Computed values

formula, system, functional, remark, initial-state O 1s core-level shift (CLS) from the mean O binding energy in the defect-free film [eV], "O 1s binding energy shift in the initial-state approximation, relative to the same atom without the defect [eV]"
amorphous InGaZnO4 (a-InGaZnO4), "O atom (bonded to 1 In, 2 Ga and 1 Zn; 2.76 Å from the defect) at an O vacancy (charge +2; the missing O was bonded to 2 In and 1 Zn; nearest metals Zn at 2.1 Å, In at 2.2 Å, In at 2.4 Å, Ga at 3.1 Å and Ga at 3.4 Å)", r2SCAN, "not checked against measurements; a learned potential made the glass; without the cell's charged background, about 0.2 eV higher per unit of positive charge; with the core hole its sign may differ", 0.47, 0.15